Crystal & Symmetry & Method & Average atomic basin volume of barium from Bader analysis [Å3] & Average atomic basin volume of palladium from Bader analysis [Å3] & Average atomic basin volume of indium from Bader analysis [Å3] \\
\hline
Ba2Pd2In & Fdd2 & r²SCAN & 28.8 & 28.2 & 29.7 \\